According to DFT-r2SCAN, an Ru atom dissolved interstitially in amorphous HfAl$_2$O$_5$ (charge +2, mean over cells) (remark: a learned potential made the glass; an electronic state is unsure) has a Bader charge of Ru at the transition state of migration of 0.99 e, a total spin magnetic moment at the top of the migration barrier of 1 μ_B, a nearest-neighbour distance of Ru at the migration saddle point of 1.98 Å and a glass strain energy at the top of the migration barrier of 4.44 eV.